{"formula": "Ni3Pd", "sg": "Cmmm", "xc": "WC", "computed band-gap energy [eV]": 0.00}
{"formula": "PbBi2Te4", "case": "two-dimensional (2D) nanosheet", "xc": "HSE06@PBE", "computed band-gap energy [eV]": 1.32}
{"formula": "PbO", "case": "sheet, +3% biaxial strain in its plane", "xc": "PBE0", "computed band-gap energy [eV]": 3.86}
{"formula": "SnGeS2", "case": "two-dimensional (2D) nanosheet, -1.5% in-plane uniaxial strain perpendicular to the shortest lattice vector", "xc": "rev-vdW-DF2", "computed band-gap energy [eV]": 1.06}
{"formula": "GeSc2Sb2Te7", "sg": "P3m1", "xc": "HSE", "computed band-gap energy [eV]": 0.70}
{"formula": "InGaAl2N4", "sg": "P3m1", "xc": "GW (G0W0@PBE)", "computed band-gap energy [eV]": 1.99}
{"formula": "Cs2LiIrC6N6", "sg": "Fm-3m", "case": "+2.4% biaxial strain in the (001) plane", "xc": "HSE06@PBE", "computed band-gap energy [eV]": 6.54}
{"formula": "4H-SiC", "case": "+1.5% biaxial strain parallel to (0001)", "xc": "HSE06@PBE", "computed band-gap energy [eV]": 3.13, "measured": "unstrained SiC (4H, P63mc): band gap 3.26 eV (indirect)"}